DFT results

1. Mo2Se3Te (Imm2), under biaxial strain of +1.5% in the (010) plane: MACE-MPA-0+D3(BJ) (machine-learned potential) average volume per atom 21.9 A^3/atom